Computed values

* Ag2InScSe3S (P1, No. 1): PET-MAD-S 1.6 (machine-learned potential) (remark: without LO-TO splitting) top optical phonon 342 cm-1
* WReSSe3 (Pmn2_1, No. 31): DFT (r2SCAN) (remark: doubtful: it includes the strain energy of another functional's geometry) energy of formation -0.45 eV/atom
* cobalt metaphosphate (CoP2O6) (P-31m, No. 162): DFT (r2SCAN) (remark: not the ground state; doubtful) hole mass (harmonic mean over directions) 6.737 m_e
* Mg2Zr2Au2AgZn (P-4m2, No. 115): hybrid DFT (HSE06) calculated band gap 0.00 eV
* alpha-strontium metasilicate (C2/c, No. 15), (100) in-plane biaxial strain of +1.6%: hybrid DFT (HSE06) calculated band gap 6.30 eV
* MgHfSb (P4/nmm, No. 129): hybrid DFT (HSE06) elastic constant C33 165.0 GPa, elastic constant C44 38.13 GPa, Poisson's ratio (Hill average) 0.256, longitudinal speed of sound in a polycrystal 4.205 km/s, transverse speed of sound in a polycrystal 2.407 km/s, elastic Debye temperature 281.1 K
* Fe6BGe2 (P-62m, No. 189): MACE-MPA-0 (machine-learned potential) elastic constant C44 102.0 GPa, Poisson's ratio (Hill average) 0.310, longitudinal speed of sound in a polycrystal 5.530 km/s, transverse speed of sound in a polycrystal 2.899 km/s, elastic Debye temperature 431.4 K
* RaAuSF (P4/nmm, No. 129): DFT (r2SCAN) calculated band gap 0.66 eV
* Hf3TaO (Pm-3m): hybrid DFT (HSE06) energy of formation -1.03 eV/atom
* TiGeSi (C2/m, No. 12): DFT (r2SCAN) mean distance from the Ti site to its 10 nearest neighbours 2.736 Å
* Cu2TlAlSeS3 (P1, No. 1): HISS volume 21.0 Å³/atom
* ordered PtS0.5SeTe0.5 (P3m1, No. 156): BEEF-vdW (remark: without LO-TO splitting) top optical phonon 277 cm-1
* Cs2Na2HgP2 (R-3m): DFT (PBEsol) volume 34.7 Å³/atom
* HfPt2S3Se3 (P3m1, No. 156): r2SCAN+rVV10 volume 21.1 Å³/atom
* B2PAs (Pmc2_1, No. 26), (001) in-plane biaxial strain of +1.2%: rSCAN energy relative to the unstrained cell 4.754 meV/atom, mean in-plane stress, positive in tension 5.018 GPa
* Al4AsSb3 (P-4m2): DFT (PBEsol) (remark: without LO-TO splitting) top optical phonon 345 cm-1
* gallium vanadate (GaVO4) (Cmcm, No. 63): DFT (r2SCAN) (remark: doubtful) mean electron mass 3.37 m_e
* PtAu5 (C2/m, No. 12): DFT (r2SCAN) (remark: without LO-TO splitting) top optical phonon 156 cm-1
* CaPd3B (P4mm, No. 99): hybrid DFT (HSE06) bulk modulus 127 GPa
* Pt2CuZn (Cmmm, No. 65): DFT (LDA) density of states within about 0.2 eV of the Fermi level 0.389 states/eV per atom, mean Fermi velocity 6.618 10⁵ m/s
* ordered Cs1.5Rb0.5NaP (P3m1, No. 156): DFT (r2SCAN) mean electron mass 0.20 m_e
* ZrIr2Zn (P4/mmm, No. 123), (110) in-plane biaxial strain of -1.5%: r2SCAN+SOC density of states within about 0.2 eV of the Fermi level 0.208 states/eV per atom, mean Fermi velocity 5.376 10⁵ m/s, energy relative to the unstrained cell 9.159 meV/atom, mean in-plane stress, positive in tension -6.327 GPa
* AgCu5 (P4/mmm, No. 123), +0.75% [110] uniaxial strain: DFT (PBEsol) (remark: without LO-TO splitting) top optical phonon 251 cm-1
* Ca5Au2O8 (I4/mmm, No. 139): MACE-MPA-0 (machine-learned potential) lowest optical phonon at the zone centre (negative if imaginary) -49.89 cm⁻¹